First-principles data

| formula | space group | functional | result |
|---|---|---|---|
| Ca₅Au₂Sb₅ | C2/m, no. 12 | r2SCAN+rVV10 | states at the Fermi level per eV per atom of its element (Ca 3d) 0.21; states at the Fermi level per eV per atom of its element (Au 5d) 0.062; states at the Fermi level per eV per atom of its element (Sb 5s) 0.008; states at the Fermi level per eV per atom of its element (Sb 5p) 0.43 |
| Y₂SnTe | P4/mmm, no. 123 | r2SCAN+rVV10 | mean Bader charge (Y) 1.66 e; mean Bader charge (Sn) -1.84 e; mean Bader charge (Te) -1.48 e |
| Rb₃NaMn₂Br₉ | P3̄m1, no. 164 | r2SCAN+U+rVV10 | formation energy -1.54 eV/atom |
| Rb3UI2Br6 | C2/m | r2SCAN+U | mean electron effective mass 30.00 m_e |
| Cs₂CuScI₆ | Fm3̄m, no. 225 | HSE06 | theoretical band gap 2.81 eV |
| UCoP₂ | P4/nmm, no. 129 | r²SCAN | formation energy -0.88 eV/atom |
| Mg₅Ir | C2/m, no. 12 | r²SCAN | states at the Fermi level 0.30 per eV per atom |
| Na2BeSe2 | Ibam | r2SCAN shifted to the HSE06 gap | refractive index at long wavelengths 2.11; electronic permittivity 4.47; refractive index at 589 nm 2.20; birefringence at long wavelengths 0.070; birefringence at 589 nm 0.079; Abbe number 18 |